DFT results

Calculations on GB diffusion of Re in bcc Mo (along the Σ5(210)[001] STGB) with RPBE (remark: the same calculation in r2SCAN missed its lab check) yield an energy difference between substitutional Re and the most stable state of Re there of 0.00 eV and an energy of the Re interstitial/interstitialcy relative to the lowest-energy Re configuration there of 1.70 eV.